| Crystal | Symmetry | Case | Method | Remark | Result | measured |
|---|---|---|---|---|---|---|
| CoNiSb<sub>6</sub> | C2/m, monoclinic | -2% biaxial strain parallel to (001) | PBE | - | longest Sb–X distance (X = first-shell neighbor) 2.591 Å; strain perpendicular to the (001) plane 1.494 % | - |
| gallium monosulfide (GaS) | - | isolated sheet, in the unit cell of GaSe | PET-OMAD-S (machine-learned potential) | - | wavenumber of the lowest-lying optical phonon at the Brillouin zone centre (negative if imaginary) 68.75 1/cm | - |
| NbSiC2 | P3m1 | +2% uniaxial strain along [11-20] | optB86b-vdW | - | electronic density of states near the Fermi level (within about 0.4 eV) 0.238 states/eV per atom | - |
| ordered Ba<sub>0.5</sub>Sr<sub>0.5</sub>TiO<sub>3</sub> | I4mm, tetragonal | biaxially strained by +2.4% in the (001) plane, cell otherwise fixed | PBEsol | - | computed electronic band gap 1.75 eV | Ba0.5Sr0.5TiO3 (alloy, Pm-3m): optical gap 3.05 eV (film, spin-coated at 5500 rpm on Si(100), annealed 850 C, reflectance Tauc plot) |
| Ag<sub>3</sub>TaSe<sub>2</sub>Te<sub>2</sub> | Cmm2, orthorhombic | - | PET-OMat-S (machine-learned potential) | without LO-TO splitting | highest-frequency Γ mode without LO–TO splitting 242 1/cm | - |
| BaMo<sub>2</sub>As<sub>2</sub> | I4/mmm, tetragonal | - | optB88-vdW | without LO-TO splitting | highest-frequency Γ mode without LO–TO splitting 279 1/cm | - |
| Li2Co3NbO8 | R-3m | -3% uniaxial strain along [1-100] | PBE | - | conduction-band effective mass 1.25 m_e | - |
| YSc<sub>2</sub>AlN<sub>4</sub> | C2/m, monoclinic | - | LDA | - | E<sub>form</sub> -2.16 eV/atom | - |